Simulation summary

DD-PBE0 on HSE06 geometries predicts that a pair made of substitutional boron on the carbon site and substitutional boron on the carbon site in 4H-SiC (4H polytype, charge +1, spin 1/2, on the quasi-cubic site of C and the quasi-cubic site of C, about C1 symmetry, nucleus: Si with 2 C at 1.83 to 1.84 Å and 2 B at 1.97 to 1.98 Å, 1.98 Å from the atom with the most spin) (remark: probably depends on the cell's size) has a Voronoi atomic spin population ρ of 0.001 electrons.
HISS predicts that a nitrogen vacancy in Al1 N1 (total magnetic moment 0 μB for q = +1 and 1 μB for q = 0) (remark: such values missed their lab check) has a vertical emission energy for radiative electron capture at charge state +1 of 0.78 eV, an optical ionization energy (vertical) for electron detrapping from charge 0 of 2.83 eV, a vertical emission energy for radiative hole capture at charge state 0 of 3.79 eV and a vertical valence-band-to-defect transition energy, initial charge +1 of 5.84 eV.
DD-PBE0 predicts that the fluorine-on-oxygen substitutional defect in In2O3 (amorphous) (at an O site with original In–O bond lengths of 2.12, 2.12, 2.18 and 2.25 Å) (remark: a learned potential made the glass; not checked against measurements; one site in one model) has an energy change on filling the oxygen vacancy from ½F2 (charge 0 before and +1 after, Fermi level at the conduction band edge, negative if favourable) of -4.59 eV and an energy change on filling the oxygen vacancy from ½F2 (charge +2 before and +1 after, Fermi level at the conduction band edge, negative if favourable) of -4.45 eV.
transition-state theory on r2SCAN-D4//PBE0-D3(BJ) gives the gas-phase reaction BMe2(NHMe) → BHMe2 + HN=CH2 (remark: not checked against measurements; the saddle lies below the separated products) a log10 of the high-pressure-limit unimolecular rate constant k∞ in s⁻¹ at 200 °C of -14.9, a log10 of the high-pressure-limit unimolecular rate constant k∞ in s⁻¹ at 300 °C of -10.0 and a log10 of the high-pressure-limit unimolecular rate constant k∞ in s⁻¹ at 400 °C of -6.5.
LAK on r2SCAN geometries gives an O atom (bonded to 1 In, 1 Ga and 1 Zn at 1.83 to 2.09 Å) in low-density amorphous InGaZnO4 (4.75 g/cm³) (sample 3, generated by quenching, no defect introduced) (remark: such values missed their lab check; a learned potential made the glass) a C_Q (e²qQ/h) of ¹⁷O of 4.05 MHz.
B3LYP-D4/C-PCM with 12 explicit outer waters gives the [WO(C6H6O7)(OH)2] species in an aqueous medium (octahedral, singlet, ligand bound by 1 alcohol O and 2 carboxyl O, protonated at carboxyl O ×2; ligand, in any protonation state: citrate) a mean bond length from W to the ligand's alcohol O of 1.935 Å, a ⟨r(W–O_carboxyl)⟩ of 2.231 Å, a d_avg(W=O) of 1.718 Å, a mean bond length ⟨W–OH⟩ of 1.867 Å, a H-bond count with outer waters (solute as donor) of 4 and a total number of HBs accepted from the outer solvating waters of 5.
transition-state theory on rev-vdW-DF2//r2SCAN+rVV10 gives the reaction N-H* + GeCl4 → N-GeCl3* + HCl on amorphous Si3N4 with 4.3×10¹⁴ cm⁻² NH2 and 4.3×10¹⁴ cm⁻² NH (10 Pa gas pressure, 1.16 nm² cell) (remark: this method missed its lab check on sticking probabilities; includes a surface proton's move; its edge-sharing tetrahedra may be unusually reactive; one patch of a glass that a learned potential made; the slab has a lower form) an Arrhenius activation energy for reaction from the adsorbed state (250 °C) of 0.70 eV and a log10 of the first-order rate constant for reaction of the adsorbed species, in s⁻¹, at 250 °C of 5.4.
HSE06 ΔSCF on r2SCAN geometries gives an O atom (neighbours Zn at 1.96 Å (which has 4 O), In at 2.10 Å (5 O), Ga at 2.14 Å (5 O), In at 2.16 Å (6 O)) in amorphous In-Ga-Zn oxide (In:Ga:Zn = 1:2:1) (defect-free, quenched sample 2) (remark: not checked against measurements; a learned potential made the glass) an EB(O 1s) − ⟨EB(O 1s, defect-free film)⟩ of -0.11 eV.